Simulation summary

| Crystal | Symmetry | Case | Theory | VBM depth below vacuum [eV] |
|---|---|---|---|---|
| rhombohedral CdCl₂ | R-3m, #166 | nanosheet, number of layers: 4 | HSE | 8.85 |
| monoclinic AlTaO₄(110) | C2/m, #12 | thickness t = 3.6 Å | GGA-PBE | 7.31 |
| HgCdSe₂ | - | thin film exposing the (11-20) face, around 9 angstroms thick, outermost selenium swapped out for tellurium | GGA-PBEsol | 5.40 |
| rhombohedral Al₂PSb(11-20) | R3m, #160 | thickness t = 10.3 Å | GGA-PBEsol | 4.99 |
| tetragonal InGa₂As₃(100) | I-4m2, #119 | thickness t = 6.2 Å | RPBE | 4.71 |
| B4 MgSe(11-20) | - | thickness t = 6.3 Å | GGA-PBEsol | 6.13 |
| monoclinic HfZrO₄(010) | P2₁/m, #11 | thickness t = 7.2 Å | DFT-LDA | 6.19 |
| orthorhombic LiGaS₂(100) | - | thickness t = 9.8 Å | GGA-PBEsol | 6.07 |